{"formula": "Mo((CH3)3CN)2Cl2 adsorbed on Mo(110) precovered with 14.3 Al per nm²", "case": "1.75 nm² cell", "xc": "rev-vdW-DF2", "remark": "an adsorbed state may be short-lived; it may split as it lands", "shortest bond from adsorbate Mo to surface Al [Å]": 2.49, "shortest bond from adsorbate N to surface Al [Å]": 1.96, "shortest bond from adsorbate Cl to surface Al [Å]": 2.33, "longest C-C bond length within the adsorbate [Å]": 1.54, "longest Mo-N bond length within the adsorbate [Å]": 2.13, "longest C-N bond length within the adsorbate [Å]": 1.53}